Computed values

AlBNP(11-20) surface (P3m1), 7.9 Å film
functional: BEEF-vdW
ionization potential: 5.47 eV

Zr3NbC4 (Cmmm), neutral H in an interstitial position (H_i), 32-atom cell
functional: r2SCAN
density of states within about 0.4 eV of the Fermi level: 0.235 states/eV per atom

Pb8Sn2Se5Te5 (P1)
functional: HSE06
calculated widest gap near the Fermi level: 0.635 eV
calculated gap between filled and empty levels: 0.635 eV

Mg2Pt6B (Fm-3m), neutral Mg antisite on the Pt site (Mg_Pt), 36-atom cell
functional: PBEsol
density of states within about 0.4 eV of the Fermi level: 0.335 states/eV per atom

In3Ga6As8Te (Cm), middle pair
functional: r2SCAN
shortest distance between the two Te atoms: 6.024 Å

ZrTiO4(1 0 0) surface (P-421m), 9.4 Å film
functional: HSE06
remark: doubtful: it includes the strain energy of another functional's geometry
surface energy: 0.91 J/m2

Ta2CrCo3 (R-3m), Mn substituting for Co (Mn_Co), 1 in 12
functional: r2SCAN
lattice constant a: 4.814 Å
lattice constant c: 11.36 Å
mean distance from the doped site to its 6 nearest neighbours: 2.372 Å
change in volume per atom: 0.236 %

Ti3Ta3V2C4 (P3m1), Hf substituting for Ta (Hf_Ta) (site 2 of 3), 1 in 12
functional: r2SCAN
remark: doubtful
net spin moment of the cell: 14.96 μB